DFT results

| Compound | Symmetry | Case | Theory | Result | expt. |
|---|---|---|---|---|---|
| TaNbO4 | Cmmm | - | MACE-MPA-0 (machine-learned potential) | mean atomic volume 12.1 A^3/atom | - |
| S3 Se5 Sn3 Ti1 | P3m1 | - | rev-vdW-DF2 | a-axis length 3.729 Å; lattice parameter c 23.98 Å; crystallographic density D_x 5.148 g/cm^3; mean nearest-neighbour distance 2.630 Å | - |
| As3 Ga1 Y2 | Cmcm | 6 GPa | AM05 | theoretical energy band gap 0.00 eV | - |
| NaI | Fm-3m | at 1 GPa | GW (G0W0 from PBE) | theoretical minimum vertical band gap 5.727 eV | NaI (rock salt, Fm-3m) at ambient pressure: band gap = 5.9 eV (mostly low-temperature values) |